formula	system	theory	unit cell dimension a [Å]	lattice parameter c [Å]	doped-site bond distance d_avg, averaged over the 6 nearest neighbours [Å]	change in average atomic volume [%]
ferroelectric lithium metatantalate	Ru_{Ta} center, sublattice concentration 1/8	DFT-PBEsol	5.131	13.72	1.951	-0.897